Calculated properties

Q: What does PET-OMat-S (machine-learned potential) give for Ir₆Sc₂B [Fm3̄m, no. 225]?
A: The bulk modulus K is 244 GPa.

Task: estimate the r2SCAN result for the Lu_Ba defect in NbLaBa₂O₆ [C2/m, no. 12] (site fraction 1/6).
Answer: a 10.37 Å, b lattice parameter 6.117 Å, c-axis lattice parameter 6.015 Å, average bond length at the dopant site (5 nearest neighbors) 2.249 Å and per-atom volume change ΔV/V0 -2.499 %

Task: estimate the r2SCAN result for a (112̄0)-oriented surface of Al₃RhS₆ [R3̄, no. 148] (6.0 Å slab).
Answer: CBM depth below vacuum 5.6 eV

Task: estimate the PBEsol result for a (100)-oriented surface of GaZnCuIr [I4̄m2, no. 119] (3.8 Å slab).
Answer: density of states within about 0.2 eV of the Fermi energy 0.384 states/eV per atom